When a single Nb adatom at a close-packed step of W(110) is calculated with RPBE (remark: the same calculation in r2SCAN+rVV10 missed its lab check on metal adatoms), the adsorption energy at the step's foot, from the free atom (negative if bound) is -6.695 eV. When silicon on the gallium site near the interface of Si3N4 on polar-face Al0.25Ga0.75N (IF 1, metal-face (0001) Al0.25Ga0.75N against Si3N4, depth 5.8 Å in Al0.25Ga0.75N, NN: 4 N) is calculated with r2SCAN meta-GGA (remark: one site in one model; shallow levels aren't counted), the stable charge across the gap of Al0.25Ga0.75N is 1 e.